Calculations on a surface N atom (bonded to 3 Al, and to Si of the adsorbate; 0.2 Å above the adsorbate-free surface's top heavy atom) beside reacted SiMe3(NHSiMe3) (split into C5H16NSi2 (on Al and N) and CH3 (on Al)) on bare AlN(10-10) (coverage 0.59 per nm²) with r2SCAN+rVV10 (remark: other products may be lower) yield a shortest N–Al bond length of 1.94 Å, a length of the longest nitrogen–aluminum bond of 1.99 Å and a N–Si bond length to the adsorbate of 1.75 Å.